Calculated properties

[r2SCAN+rVV10//rev-vdW-DF2] atomic I adsorbed on Ni/Si-terminated NiSi(111) precovered with 1.9 Me-amd per nm², 1.54 nm² cell, Me-amd: N,N'-dimethylacetamidinate (remark: the same calculation in rev-vdW-DF2 missed its lab check on clean surfaces; the layer rearranges into a higher form than its reference, and a lower one may exist; the search may have missed a lower arrangement of the layer): adsorption energy (negative if bound) = -2.91 eV
[rev-vdW-DF2//r2SCAN+rVV10] W(NtBu)2(NMe2)2 adsorbed on hydroxylated β-Ga2O3(010), with 5.8 terminal OH and 5.8 bridging OH per nm², non-dissociative adsorption, θ = 0.49 nm⁻² (remark: not checked against measurements; at best metastable, as a reacted form is lower in r2SCAN+rVV10): adsorption energy (negative if bound) = -1.14 eV